Simulation summary

STeY2 (P63/mmc); HSE06 hybrid DFT; C33 139.8 GPa; C44 69.60 GPa; Poisson's ratio from the Hill-averaged bulk and shear moduli 0.256; longitudinal wave speed cL in a polycrystal 5.017 km/s; transverse sound velocity vt of the polycrystalline aggregate 2.872 km/s; θD from the mean sound velocity 326.8 K
NiSi2Ti2 (P4/mbm); HSE06 hybrid DFT; C33 261.5 GPa; C44 139.4 GPa; Poisson's ratio from the Hill-averaged bulk and shear moduli 0.235; longitudinal wave speed cL in a polycrystal 7.991 km/s; transverse sound velocity vt of the polycrystalline aggregate 4.700 km/s; θD from the mean sound velocity 649.5 K
Al4InRhY (P4/mmm); DFT (PBEsol); C33 190.5 GPa; C44 56.44 GPa; Poisson's ratio from the Hill-averaged bulk and shear moduli 0.243; longitudinal wave speed cL in a polycrystal 5.813 km/s; transverse sound velocity vt of the polycrystalline aggregate 3.385 km/s; θD from the mean sound velocity 422.5 K
HfZrTiN3 (P-3m1); DFT (PBEsol); C33 455.6 GPa; C44 205.9 GPa; Poisson's ratio from the Hill-averaged bulk and shear moduli 0.243; longitudinal wave speed cL in a polycrystal 7.410 km/s; transverse sound velocity vt of the polycrystalline aggregate 4.319 km/s; θD from the mean sound velocity 644.1 K
CuPdS4V2 (P-3m1); DFT (PBEsol); C33 468.4 GPa; C44 25.12 GPa; Poisson's ratio from the Hill-averaged bulk and shear moduli 0.309; longitudinal wave speed cL in a polycrystal 5.955 km/s; transverse sound velocity vt of the polycrystalline aggregate 3.132 km/s; θD from the mean sound velocity 420.7 K
AuKS2 (P4/mbm); DFT (PBEsol); C33 115.4 GPa; C44 7.68 GPa; maximum zone-centre vibrational frequency of the computational cell 328.2 cm-1; Poisson's ratio from the Hill-averaged bulk and shear moduli 0.294; longitudinal wave speed cL in a polycrystal 2.942 km/s; transverse sound velocity vt of the polycrystalline aggregate 1.588 km/s
CsIO6Ti (P312); DFT (PBEsol); C33 52.02 GPa; C44 12.43 GPa; Poisson's ratio from the Hill-averaged bulk and shear moduli 0.320; longitudinal wave speed cL in a polycrystal 4.343 km/s; transverse sound velocity vt of the polycrystalline aggregate 2.236 km/s; θD from the mean sound velocity 288.0 K
Mg4AuAg2 (R-3m); DFT (PBEsol); C33 101.5 GPa; C44 29.85 GPa; Poisson's ratio from the Hill-averaged bulk and shear moduli 0.290; longitudinal wave speed cL in a polycrystal 4.029 km/s; transverse sound velocity vt of the polycrystalline aggregate 2.192 km/s; θD from the mean sound velocity 271.6 K
C2GeTi4Zn (P-6m2); DFT (PBEsol); C33 267.5 GPa; C44 81.80 GPa; Poisson's ratio from the Hill-averaged bulk and shear moduli 0.233; longitudinal wave speed cL in a polycrystal 7.065 km/s; transverse sound velocity vt of the polycrystalline aggregate 4.170 km/s; θD from the mean sound velocity 581.9 K
GaSbTi (P4/nmm); DFT (PBEsol); C33 149.2 GPa; C44 49.59 GPa; isotropically averaged Drude plasma energy 4.288 eV; ωp (basal plane) 4.594 eV; ωp ∥ c 3.597 eV; direction-averaged resistivity scaling figure of merit (ρ0λ) 10.90 10⁻¹⁶ Ω m²
B4ScTi (P6/mmm); DFT (PBEsol); C33 424.9 GPa; C44 234.7 GPa; isotropically averaged Drude plasma energy 5.284 eV; ωp (basal plane) 5.402 eV; ωp ∥ c 5.041 eV; direction-averaged resistivity scaling figure of merit (ρ0λ) 11.12 10⁻¹⁶ Ω m²
BiIn4Sb2Se (I-42m); DFT (PBEsol); C33 48.40 GPa; C44 12.17 GPa; maximum zone-centre vibrational frequency of the computational cell 166.2 cm-1; mixing energy relative to In4Sb3Se and In4Bi3Se in the I-42m structure -1.839 meV/atom; Poisson's ratio from the Hill-averaged bulk and shear moduli 0.375; longitudinal wave speed cL in a polycrystal 2.991 km/s